DFT results

We ran r²SCAN on BaN₄ (space group Pnma, No. 62) and found that its ρ is 3.44 g cm⁻³, its signed distance to the hull of all other phases (positive above) is 90 meV/atom, its E_coh per atom is 4.56 eV/atom and its DOS(E_F) is 0.26 per eV per atom.
We ran r²SCAN, from the Fermi surface on Zr₂CN (space group P4/mmm, No. 123) and found that its average unscreened plasma frequency is 6.16 eV.
When BiCoTe (space group P213) is calculated with r²SCAN+rVV10, the incompressibility is 96 GPa.
We ran r²SCAN on Mg2AgB3 (space group Cmcm) and found that its net magnetic moment μ is 0.00 μB per atom.
When rock-salt CaO (space group Fm-3m) is calculated with r²SCAN, the formation enthalpy is -3.23 eV/atom. When it is measured, the formation enthalpy is -152 kcal/mol (NaCl structure).
When Tl₂PdAs₄Se₈ (space group C2/c, No. 15) is calculated with r²SCAN+rVV10, the V/N is 27.1 Å³/atom.
We ran r²SCAN+rVV10 on a (101̄4)-oriented surface of InPb₂Bi (space group P6̄m2, No. 187) and found that its surface energy per unit area is 0.49 J/m2.
When CaSe (space group P63/mmc) (temperature: 300) is calculated with r²SCAN, the r2SCAN-BTE phonon thermal conductivity at room temperature, maximised over all directions is 8.89 W/m-K, the direction-averaged phonon thermal conductivity of the isotopically pure crystal at room temperature from the Boltzmann transport equation with r2SCAN is 8.48 W/m-K, the relative weight of four-phonon processes in the scattering of heat-conducting phonons at room temperature (r2SCAN Boltzmann transport) is 10.8 %, the phonon mean free path at 50% cumulative lattice thermal conductivity at room temperature (BTE, r2SCAN) is 23.5 nm, the lattice thermal conductivity κ_a at room temperature from r2SCAN BTE calculations is 7.52 W/m-K and the κ_L along b at room temperature (r2SCAN, phonon BTE) is 7.52 W/m-K.